Calculated properties

1. Hf2V3Co (space group R-3m), neutral boron in an interstitial position, calculated in a cell of 24 atoms: LDA density of states within about 0.4 eV of the Fermi energy 1.057 states/eV per atom
2. InGa3AlSb5 (space group Cm): PBEsol (remark: doubtful: the gap is so narrow that the bands may be crossed or inverted) calculated minimum direct energy gap 0.096 eV
3. Nb4CrN5 (space group I4/m), (001) surface, 8.6 Å film: r2SCAN calculated band gap 0.0 eV
4. La2Si2O7 (space group P1), nitrogen-for-oxygen substitution (site 11 of 14), site fraction 1/28: r2SCAN total magnetic moment per cell 1 Bohr magnetons